Simulation summary

Q: What does r²SCAN give for Ba1 Cl1 O2 Sb1 (space group Cmcm)?
A: The mass density is 5.15 g/cm^3, the formation energy ΔE_cp relative to the most competing phases is -49 meV atom⁻¹ and the cohesive energy E_c is 4.64 eV/atom.

Q: What does PBE give for Au1 In1 Ni4 (space group F-43m)?
A: The mass density is 11.20 g/cm^3, the formation energy ΔE_cp relative to the most competing phases is 71 meV atom⁻¹, the cohesive energy E_c is 4.07 eV/atom and the DOS(E_F) is 1.09 per eV per atom.